Calculated properties

Hf2Si2O5N2 glass, one He atom, at one cell's bottleneck, in a ring of 2 Hf, 2 Si, 2 N and 2 O atoms, centred 1.84 Å from the nearest atom of the undisturbed glass, closest contact He to O 2.06 Å / r2SCAN+rVV10 (remark: not checked against measurements; a learned potential made the glass; a structure isn't fully relaxed) / barrier to diffusion (highest point of the easiest path through the glass, relative to the lowest site) 1.58 eV
La2Si2O7 glass, one N2 molecule / rev-vdW-DF2 on r2SCAN+rVV10 geometries (remark: not checked against measurements; a learned potential made the glass; in some cells a lower path may be missing, or what the saddle joins is unconfirmed, or the top is approximate, as no saddle converged, or a lower site may be missing, or the barrier is only a lower bound for its path, or one of the path's saddles is unconfirmed, so the barrier may be too low) / barrier to diffusion (highest point of the easiest path through the glass, relative to the lowest site, median over 5 cells) 1.90 eV